Computed values

When GaCoO3 (Pm-3m) (on the lattice of InCoO3) is calculated with DFT (r2SCAN), the density of states within about 0.2 eV of the Fermi level is 0.651 states/eV per atom, the spin polarisation near the Fermi level is -64.58 % and the largest spin moment on one atom is 1.671 μB.